Calculated properties

* KTa3S6 (space group No. 189): DFT-PBEsol volume per atom 23.3 Å3/atom